Computed values

Task: estimate the DFT-LDA result for wurtzite Al0.75Sc0.25N with Zr on 6.25% of the cation sites and compensating vacancies on 2.08% of the cation sites ((0001) film at -1% biaxial strain, one quasi-random Al32Sc12Zr3N48 cell) (remark: the same calculation in r2SCAN+rVV10 missed its lab check).
Answer: ordinary component of the high-frequency dielectric tensor, E ⊥ c 5.43 and ε_∞ parallel to c 5.77

Q: What does r2SCAN+rVV10 give for an unsupported 6-cation-layer (100) slab cleaved from ferroelectric o-ZrO2 (Pca21) (polar axis c, 1×2 cell, bare, doped with 1 Al for Zr and 1 interstitial H per 51 Å² cell, dopants in the middle layers) (remark: not checked against measurements; the doped film is only metastable)?
A: The avg. effective CN of Al is 6.0, the average nearest-neighbor bond length of Al is 1.931 angstrom, the average Bader charge of Al is 2.52 e, the shortest aluminum–hydrogen distance is 2.24 angstrom and the mean change of the bond vectors well away from the dopants is 0.05 angstrom.

Task: estimate the RPBE//rev-vdW-DF2 result for H2* dissociation to 2 H* on Cp/Mo(110) at 1.7 Cp/nm² (A = 1.75 nm²).
Answer: E_TS − E_IS, with the adsorbed reactant as initial state 0.09 eV, E_a,rev (from separately adsorbed products) 0.87 eV and E_TS − E(gas-phase reactant) -0.08 eV

Q: What does HSE06 on r2SCAN+rVV10 geometries give for Y(Hf) substitutional point defect at the 180° domain wall with (100) wall plane in FE orthorhombic Pca2_1 HfO2 (same tetragonal distortion in both domains, no polar-layer offset, q = -1, defect at nonpolar parent coordinates (0, 0, 0), 51 Å² of DW per defect) (remark: not checked against measurements; uncorrected for its images' field, which can attract the wall)?
A: The absolute energy difference between the two domains is 0.003 eV.

Q: What does RPBE on r2SCAN geometries give for Ga(Sc) in Al3Sc in Pm-3m (rich limits from the elemental reference phases or the onset of spontaneous vacancy formation, neglecting secondary compound phases) (remark: not checked against measurements)?
A: The heat of solution of bulk gallium at the Al-rich limit is 0.76 eV and the heat of solution of bulk gallium at the Sc-rich limit is 2.51 eV.

Q: What does r2SCAN+rVV10 give for a free-standing (100) slab of antipolar orthorhombic (Pbca) HfO2 with 6 cation layers (orientation given for a 10.0 × 5.2 × 5.0 Å bulk cell, 1×2 slab cell, adsorbate-free) (remark: not checked against measurements)?
A: The mean cation–O bond length for 2-coordinate O at the surface is 1.98 angstrom, the average q_Bader of surface O bound to 2 cations is -1.23 e, the mean cation–O bond length for 3-coordinate O at the surface is 2.15 angstrom, the average q_Bader of surface O bound to 3 cations is -1.37 e, the mean cation–O bond length for 4-coordinate O at the surface is 2.20 angstrom and the average q_Bader of surface O bound to 4 cations is -1.35 e.

Task: estimate the r2SCAN meta-GGA result for an O atom (bonded to 1 In, 2 Ga and 1 Zn; 2.69 Å from the defect) at an O vacancy holding two H (charge 0; as two H on metals; the missing O was bonded to 2 In and 1 Ga; nearest metals In at 2.0 Å, Ga at 2.0 Å, In at 2.9 Å, Ga at 3.6 Å and Ga at 3.9 Å) in InGaZnO4 in the amorphous phase (remark: not checked against measurements; a learned potential made the glass; includes a lasting rearrangement of the glass; with the core hole its sign may differ).
Answer: initial-state chemical shift of the O 1s binding energy from its mean in the defect-free film 0.51 eV and initial-state oxygen 1s core-electron binding energy minus that of the same atom without the defect -0.04 eV

Q: What does one-shot HSE06 on r2SCAN+rVV10 orbitals and geometries give for a freestanding ZrO2 membrane with (001) faces and 6 cation layers, derived from the tetragonal P42/nmc polymorph (Miller indices based on a 3.6 × 3.6 × 5.2 Å unit cell, replacement of 3 O with 2 N, 1 such per 26 Å² cell on each surface) (remark: not checked against measurements; it may have no barrier to the lower form; only metastable)?
A: The surface energy γ (mean of both faces, relative to the crystal and free NH3 and H2O at 0 K) is 4.9 J m-2, the E − E_ref (ref.: bulk monoclinic P21/c with isolated NH3 and H2O at 0 K) is 1410.9 meV per cation, the net energy cost per swap of 3 O in the bare film for 2 N, supplied by NH3 with loss of H2O (negative if downhill) is 5.838 eV and the IE shift vs. bare film (from bulk E_v, avg. of both faces) is -1.98 eV.

Q: What does r2SCAN+rVV10 give for an individual iridium atom adsorbed on the (0001) surface of titanium under an equibiaxial compressive strain of 1.5% (remark: this method missed its lab check on metal adatoms)?
A: The adatom adsorption energy, E_ads = E(slab+atom) − E(slab) − E(atom) is -8.111 eV.

Task: estimate the DFT (PBEsol) result for an interstitial oxygen impurity at the Σ3 (111)[1-10] symmetric tilt grain boundary in body-centered cubic tungsten (one O atom per 0.17 nm² of GB area, tension normal to the GB at 0 K, lateral lattice parameters fixed, 30-site bicrystal, minimum width 4.5 Å, GB spacing 14 Å) (remark: not checked against measurements; usually a few % past an instability).
Answer: theoretical strength σ_th (maximum normal stress in tension) 22.8 GPa

Q: What does RPBE//rev-vdW-DF2 give for the reaction Ti(C2H5)CpCl2* → TiCpCl2* + C2H5* on Al-terminated γ-TiAl(110) (remark: this method puts whole depositions too far uphill; may include the slab's own magnetism)?
A: The surface reaction energy ΔE, each adsorbate in its own cell is -1.00 eV.

Task: estimate the HSE06-D3(BJ)//r2SCAN+rVV10 result for the reaction Zn(NH2)* + F* → Zn vacancy + ZnF(NH2)(g) at a top Zn atom (originally bonded to 4 F and 1 O) on fluorinated wurtzite ZnO(10-10), with 11.9 F per nm² (1.34 nm² cell) (remark: not checked against measurements; the surface is metastable, as it has a lower form).
Answer: desorption energy of the volatile etch product 3.10 eV

Q: What does HSE06 on r2SCAN+rVV10 geometries give for Mg-doped tetragonal (P42/nmc) ZrO2 with Mg on 3.12% of cation sites and compensating vacancies on 1.56% of O sites (ε_xx = ε_yy = 0% referred to the polar phase's (111) plane, this phase's own lowest-energy orientation, one SQS realization, Zr31MgO63) (remark: not checked against measurements)?
A: The calculated VBM–CBM gap (counting any defect levels) is 5.6 eV.

Task: estimate the DFT-LDA result for perovskite SrZrO3 with 2 Ba for Sr in 8 formula units (one quasi-random cell, stress-free, space group P21/m, pseudocubic axes a ≤ b ≤ c, single domain at 0 K and fixed strain) (remark: not checked against measurements).
Answer: large-signal permittivity along b over ±1 MV/cm 38.3, P_ind along b at 1 MV/cm 3.30 μC/cm2 and W_st (1 MV/cm, E ∥ b) 1.65 J/cm³

Q: What does r2SCAN+rVV10 give for O2 on S's site in free-standing monolayer 1T-HfS2 (remark: a shallow level, mostly set by the cell's size; depends on the cell's size; one charge is never the lowest in HSE06 (negative U); such values missed their lab check)?
A: The (2-/-) charge transition level above the VBM is 0.62 eV, the (2-/-) charge transition level below the CBM is 1.00 eV and the ε(-1/-2) − E_vac is -6.09 eV.

Q: What does rev-vdW-DF2 give for the ring cleavage of cyclo[BBB]* to give BBB* on the (10-15) facet of Ru (remark: not checked against measurements)?
A: The surface reaction energy ΔE, each adsorbate in its own cell is -0.58 eV.

Q: What does r2SCAN+rVV10 give for Ti-doped orthorhombic Pbcn Hf0.5Zr0.5O2 with 6.25% of cation sites doped (no applied stress, one SQS realization with cell contents Hf15Zr15Ti2O64)?
A: The O effective coordination number is 2.9 and the average length of bonds to O is 2.077 angstrom.

Q: What does DFT-LDA give for held-flat layered hexagonal Al0.75Sc0.25N with O on the anion sublattice (6.25% of sites) and compensating vacancies on the cation sublattice (2.08% of sites) (no applied stress, one SQS realization with cell contents Al35Sc12N45O3) (remark: the same calculation in HSE06 missed its lab check)?
A: The calculated VBM–CBM gap (counting any defect levels) is 2.0 eV.

Task: estimate the PBE0-D3(BJ)/SMD//B3LYP-D4 result for the cleavage of the Si–Si bond in the Si cluster model Si(SiH3)(OH)F-SiH3 by aqueous F⁻ (microsolvated by 3 extra waters, 1 mol/L etchant, associative route) (remark: this method missed its lab check; the change with temperature is unreliable).
Answer: log10 of the pseudo-first-order Eyring rate constant per bond in s⁻¹ at 80 °C and 1 mol/L etchant 4.1

Task: estimate the ωB97M-V//ωB97X-D3(BJ) result for gaseous RuHCl (name: chlorohydridoruthenium) (remark: not checked against measurements; a ground state's spin is unsure).
Answer: vertical ionization energy 9.97 eV, AIE 8.48 eV, E(neutral) − E(anion) with both at the neutral equilibrium geometry 2.23 eV and electron affinity E(optimized neutral) − E(optimized anion) 2.36 eV

Task: estimate the PBE0-D4//rev-vdW-DF2 result for solid Sn(C12H26N2) (C12H26N2 has SMILES CC([N-]C(C)(C)C)C(C)[N-]C(C)(C)C) (molecular crystal, space group P21/c, Z = 8 in the primitive cell) (remark: the same calculation in rev-vdW-DF2 missed its lab check on differences between like compounds).
Answer: static sublimation energy without vibrational contributions 94.1 kJ/mol, heat of sublimation at 298 K (approximated as static energy − 2RT) 89.1 kJ/mol and D4 contribution to ΔE_sub (static) 104.9 kJ/mol

Q: What does r2SCAN-D4//ωB97X-D3(BJ) give for the gas-phase ion-pair formation e⁻ + As(NMe2)2 → As(NMe2)⁺ + NMe2⁻ + e⁻ (remark: not checked against measurements)?
A: The thermodynamic threshold energy at 0 K is 8.63 eV.

Task: estimate the PBEsol + Boltzmann transport with a constant mean free path result for Pt2CuAl in P4/mmm (relaxed using the r2SCAN functional) (remark: the same calculation in r2SCAN missed its lab check).
Answer: apparent carrier concentration from the magnitude of the mean Hall coefficient at 295 K 1.03 ×10²² cm⁻³ and Hall mobility per nm of mean free path at 295 K 2.86 cm²/(V s)

Task: estimate the ωB97M-V/SMD//B3LYP-D4 with 12 explicit outer waters result for the ligand exchange reaction [NiCl(H2O)5]⁺ + Cl⁻ → [NiCl2(H2O)4] + H2O in water (remark: this method missed its lab check; the method's mean absolute error on like measurements is 1.8 log units).
Answer: binding constant expressed as log10 K at 25 °C -1.7 and standard Gibbs free energy change for the reaction at 25 °C 9.9 kJ/mol